First-principles data

Compound & Case & Functional & Remark & C 1s core-level shift (CLS) referenced to C with 3 H and one N as bonded neighbors in the free tris(dimethylamino)silane (3DMAS) molecule [eV] \\
\hline
dried amorphous SiO2, with strained, exposed Si and 1.4 free OH per nm² & C atom (in C4H13N2Si; bonded to 3 H and N; one of 4 alike) of reacted SiH(NMe2)3 (split into C4H13N2Si (on O) and C2H6N (on Si)), coverage 0.69 per nm² & PBEsol ΔSCF on r²SCAN+rVV10 geometries & not checked against measurements; one small patch, and a learned potential made the glass; the surface is metastable, as it has a lower form; other products may be lower & 0.09 \\